DFT results

formula, symmetry, theory, remark, result
W₅Ge₄Si₆, "I4mm, tetragonal", PET-OMat-S (machine-learned potential), -, elastic stiffness coefficient c44 148.3 GPa; isotropic Poisson ratio (VRH) 0.204
MnCuIn2, P4/mmm, SevenNet-0 (machine-learned potential), -, elastic stiffness coefficient c44 24.55 GPa; alloy formation enthalpy from the P4/mmm parent compounds MnIn and CuIn 9.319 meV/atom; isotropic Poisson ratio (VRH) 0.406; longitudinal sound speed in the polycrystalline material 3.320 km s⁻¹; transverse sound velocity v_t of the polycrystalline aggregate 1.318 km s⁻¹; Θ_D (elastic) 171.1 K
SrCa₂Ga, "P4/mmm, tetragonal", PET-OMat-S (machine-learned potential), -, elastic stiffness coefficient c44 14.80 GPa; isotropic Poisson ratio (VRH) 0.245; longitudinal sound speed in the polycrystalline material 3.798 km s⁻¹; transverse sound velocity v_t of the polycrystalline aggregate 2.208 km s⁻¹; Θ_D (elastic) 221.2 K
Ag4Zn4In3Ga, P3m1, PET-MAD-S 1.6 (machine-learned potential), -, elastic stiffness coefficient c44 19.18 GPa; highest Gamma-point phonon wavenumber of the calculated cell 178.5 cm-1; alloy formation enthalpy from the P3m1 parent compounds AgZnGa and AgZnIn 4.285 meV/atom; isotropic Poisson ratio (VRH) 0.432; longitudinal sound speed in the polycrystalline material 3.048 km s⁻¹; transverse sound velocity v_t of the polycrystalline aggregate 1.051 km s⁻¹
Ca₆CuPdGa₆Sn₄, "P6̄2m, hexagonal", PET-MAD-S 1.6 (machine-learned potential), -, elastic stiffness coefficient c44 40.83 GPa; highest Gamma-point phonon wavenumber of the calculated cell 230.6 cm-1; alloy formation enthalpy from the P6̄2m parent compounds Ca₃PdGa₃Sn₂ and Ca₃CuGa₃Sn₂ -0.084 meV/atom; isotropic Poisson ratio (VRH) 0.270; longitudinal sound speed in the polycrystalline material 4.161 km s⁻¹; transverse sound velocity v_t of the polycrystalline aggregate 2.337 km s⁻¹
Hf4CN3, P-3m1, MACE-MPA-0 (machine-learned potential), -, elastic stiffness coefficient c44 113.1 GPa; isotropic Poisson ratio (VRH) 0.272; longitudinal sound speed in the polycrystalline material 5.874 km s⁻¹; transverse sound velocity v_t of the polycrystalline aggregate 3.287 km s⁻¹; Θ_D (elastic) 476.3 K
BaRuIrGe₂, "I4̄m2, tetragonal", PET-OMat-S (machine-learned potential), -, elastic stiffness coefficient c44 46.68 GPa; isotropic Poisson ratio (VRH) 0.188; longitudinal sound speed in the polycrystalline material 3.742 km s⁻¹; transverse sound velocity v_t of the polycrystalline aggregate 2.319 km s⁻¹; Θ_D (elastic) 273.0 K
GaAl₄As₃Sb₂, "I4̄m2, tetragonal", PET-MAD-S 1.6 (machine-learned potential), -, elastic stiffness coefficient c44 44.51 GPa; isotropic Poisson ratio (VRH) 0.261; empirical Vickers hardness estimate 5.148 GPa; longitudinal sound speed in the polycrystalline material 5.004 km s⁻¹; transverse sound velocity v_t of the polycrystalline aggregate 2.844 km s⁻¹; Θ_D (elastic) 320.0 K
LaAlS3, R-3c, GGA-PBEsol, doubtful: the cell is unstable against strain in DFT, elastic stiffness coefficient c44 9.39 GPa; isotropic Poisson ratio (VRH) 0.409; longitudinal sound speed in the polycrystalline material 5.041 km s⁻¹; transverse sound velocity v_t of the polycrystalline aggregate 1.977 km s⁻¹; Θ_D (elastic) 246.1 K
Nb₂PtAl₃, "P6₃/mmc, hexagonal", MACE-MPA-0 (machine-learned potential), -, elastic stiffness coefficient c44 75.24 GPa; highest Gamma-point phonon wavenumber of the calculated cell 428.4 cm-1; isotropic Poisson ratio (VRH) 0.290; longitudinal sound speed in the polycrystalline material 5.929 km s⁻¹; transverse sound velocity v_t of the polycrystalline aggregate 3.223 km s⁻¹; Θ_D (elastic) 425.6 K
Co₂AuCuSn₄, "P3̄m1, trigonal", SevenNet-0 (machine-learned potential), -, elastic stiffness coefficient c44 34.90 GPa; isotropic Poisson ratio (VRH) 0.378; longitudinal sound speed in the polycrystalline material 3.786 km s⁻¹; transverse sound velocity v_t of the polycrystalline aggregate 1.676 km s⁻¹; Θ_D (elastic) 210.6 K
CoNi2Sb, P4/mmm, MACE-MPA-0 (machine-learned potential), -, elastic stiffness coefficient c44 87.36 GPa; isotropic Poisson ratio (VRH) 0.304
Y4ScAu5, P4/mmm, SevenNet-l3i5 (machine-learned potential), -, elastic stiffness coefficient c44 25.57 GPa; isotropic Poisson ratio (VRH) 0.388; longitudinal sound speed in the polycrystalline material 3.402 km s⁻¹; transverse sound velocity v_t of the polycrystalline aggregate 1.458 km s⁻¹; Θ_D (elastic) 172.9 K
CsRb₂Ag₃P₂, "R3̄m, rhombohedral", PET-OMat-S (machine-learned potential), -, elastic stiffness coefficient c44 8.15 GPa; highest Gamma-point phonon wavenumber of the calculated cell 293.6 cm-1; isotropic Poisson ratio (VRH) 0.347; longitudinal sound speed in the polycrystalline material 2.409 km s⁻¹; transverse sound velocity v_t of the polycrystalline aggregate 1.165 km s⁻¹; Θ_D (elastic) 123.9 K
iron disilicide, "P4₂/mnm, tetragonal", PET-OMat-S (machine-learned potential), -, elastic stiffness coefficient c44 62.56 GPa; isotropic Poisson ratio (VRH) 0.310
MnCoNi₂, "I4/mmm, tetragonal", MEAM (force field), -, elastic stiffness coefficient c44 92.44 GPa; isotropic Poisson ratio (VRH) 0.322
In₅BN₃P₃, "P3m1, trigonal", PET-MAD-S 1.6 (machine-learned potential), -, elastic stiffness coefficient c44 31.52 GPa; isotropic Poisson ratio (VRH) 0.326
LiZrPtGa, "F4̄3m, cubic", GGA-PBEsol, -, elastic stiffness coefficient c44 103.3 GPa; isotropic Poisson ratio (VRH) 0.290; longitudinal sound speed in the polycrystalline material 4.914 km s⁻¹; transverse sound velocity v_t of the polycrystalline aggregate 2.674 km s⁻¹; Θ_D (elastic) 356.8 K
KNa2VO4, I-42m, PET-OMat-S+D3(BJ) (machine-learned potential), -, elastic stiffness coefficient c44 20.99 GPa; isotropic Poisson ratio (VRH) 0.314; longitudinal sound speed in the polycrystalline material 5.040 km s⁻¹; transverse sound velocity v_t of the polycrystalline aggregate 2.626 km s⁻¹; Θ_D (elastic) 353.9 K
In6AlP5Sb2, R3m, MACE-MPA-0 (machine-learned potential), -, elastic stiffness coefficient c44 19.43 GPa; isotropic Poisson ratio (VRH) 0.328; empirical Vickers hardness estimate 3.335 GPa
Mn₂Fe₄Ga₂C, "P4/mmm, tetragonal", SevenNet-0 (machine-learned potential), -, elastic stiffness coefficient c44 82.54 GPa; isotropic Poisson ratio (VRH) 0.317
BaZnS2, P42/m, MACE-MPA-0 (machine-learned potential), -, elastic stiffness coefficient c44 11.83 GPa; highest Gamma-point phonon wavenumber of the calculated cell 264.6 cm-1; isotropic Poisson ratio (VRH) 0.302; longitudinal sound speed in the polycrystalline material 3.392 km s⁻¹; transverse sound velocity v_t of the polycrystalline aggregate 1.806 km s⁻¹; Θ_D (elastic) 186.7 K
Ti₂SnN, "R3m, rhombohedral", PET-MAD-S 1.6 (machine-learned potential), -, elastic stiffness coefficient c44 87.29 GPa; isotropic Poisson ratio (VRH) 0.248; longitudinal sound speed in the polycrystalline material 6.057 km s⁻¹; transverse sound velocity v_t of the polycrystalline aggregate 3.505 km s⁻¹; Θ_D (elastic) 476.6 K
La2Ir4InGa3, P-4m2, PET-OMat-S (machine-learned potential), -, elastic stiffness coefficient c44 18.99 GPa; isotropic Poisson ratio (VRH) 0.405